* CsSnBr3 [R-3c]: DFT-r2SCAN electronic contribution to the dielectric constant from r2SCAN 6.04
* sodium iridium sulfide NaIrS2 [P-3m1]: DFT-r2SCAN electronic contribution to the dielectric constant from r2SCAN 8.51